A C atom (in C4H13N2O3Si; bonded to 3 H and N; one of 3 alike) of the adsorbed product of the step O-SiH(NMe2)2* + O3 → O-SiH(NMe2)(NMeCH2-OOOH)* (earlier: SiH(NMe2)3 binds at O-H and loses NMe2 as HNMe2) on (101) face of alpha-cristobalite SiO2 carrying 4.9 hydroxyls per square nanometre as single silanols (surface coverage 0.61 nm⁻²) was studied in r2SCAN+rVV10 (remark: the product may have lower forms), where its d_min(C–H) equals 1.09 angstrom, its longest C–H bond equals 1.10 angstrom, its C–N bond length equals 1.48 angstrom and its vertical distance above the highest heavy atom of the adsorbate-free surface equals 1.8 angstrom.